Simulation summary

HSE06+D3(BJ) run on Sn₂HfS₆ [P3̄m1, trigonal], with the lattice vectors of HfSn₂Se₆ finished: computed band gap = 2.1 eV
SOGGA run on V₂Zn₃CaO₈ [R3̄m, rhombohedral] finished: computed band gap = 0.0 eV